Computed values

Within RPBE, a 3-atom Co cluster on bare NiSi(010), in the setting Pnma, whose b is the shortest axis (putative global minimum, including any reaction with the surface) (remark: the same calculation in r2SCAN+rVV10 missed its lab check; may include a change of the surface itself; it reacts with the surface, and a lower structure may well be missing; the thin slab distorts; the surface is metastable, as it has a lower form) is found to have an island binding energy per atom with respect to well-separated adatoms (> 0 if bound) of 0.06 eV, a per-atom energy with the bulk metal as zero of -0.33 eV and a per-atom atomization energy of the supported cluster, to free atoms and the bare surface of 4.68 eV. gaseous CO2⁺ (doublet, cation of: carbon dioxide) was studied in ωB97X-D3(BJ), where its distance between the central C atom and a coordinating O atom equals 1.170 Å and its angle subtended at C by two O atoms equals 180 °. Within PBE0-D3(BJ) on r2SCAN+rVV10 geometries, the reaction Si-H + HF → Si-F + H2 of one molecule with one Si-H bond in silicon-rich hydrogenated amorphous silicon nitride (SiN:H) with 13% H (modelled as Si52N56H16) (at one 1.47 Å bond picked for a low transition state, with the attacked Si bonded to 1 H and 3 N, and the leaving H to 1 Si) (remark: not checked against measurements; the glass is a bond-switching model) is found to have an energy of the unreacted molecule adjacent to the bond vs. the isolated molecule and guest-free glass of 0.96 eV. Co(CH₂CHCH₂)(CO)₃ adsorbed on the mixed aluminum/cobalt-terminated (110) face of CoAl already covered with 6.3 CH₃ species per square nanometer (in-plane cell area 1.6 nm²) was studied in rev-vdW-DF2 (remark: this method missed its lab check on clean surfaces; the program warned about an electronic state; it binds differently on the clean surface), where its ΔE_ads relative to the clean surface (positive = weaker adsorption) equals 0.18 eV.